Simulation summary

We ran HSE06 on TaW2 (space group Fd-3m) and found that its near-Fermi-level density of states (DOS, window half-width ≈ 0.2 eV) is 0.529 states/eV per atom.
We ran PET-OMat-S (machine-learned potential) on Co1 K1 O2 (space group P4/nmm, No. 129) (+1% biaxial strain in the (001) plane) (remark: not the ground state) and found that its lowest zone-center optical phonon frequency (negative if imaginary) is 113.8 cm-1.